{"compound": "gold bismuth antimonide (Au3Bi5Sb)", "space_group": "P31m, no. 157", "system": "neutral bismuth vacancy (3-fold site), pure-element reservoirs, 27-atom supercell", "method": "SevenNet-l3i5 (machine-learned potential)", "energy of formation [eV]": 0.33}